GGA-PBEsol run on CaLiTeI in No. 160 finished: c33 = 25.46 GPa, c44 = 2.96 GPa, Poisson's ratio (Hill) = 0.411, polycrystalline longitudinal elastic wave velocity v_l = 2.574 km/s, transverse elastic wave velocity in the polycrystal = 1.002 km/s, θ_D^el = 100.0 K
GGA-PBEsol run on Ti2ScSi2 in No. 127 finished: c33 = 176.5 GPa, c44 = 108.3 GPa, Poisson's ratio (Hill) = 0.211, polycrystalline longitudinal elastic wave velocity v_l = 7.849 km/s, transverse elastic wave velocity in the polycrystal = 4.753 km/s, θ_D^el = 622.8 K